{"compound": "gas-phase dissociative ionization e⁻ + SeCl(OMe) → Se(OMe)⁺ + Cl + 2 e⁻", "method": "r2SCAN-D4//ωB97X-D3(BJ)", "remark": "not checked against measurements", "thermochemical threshold energy at 0 K [eV]": 11.34}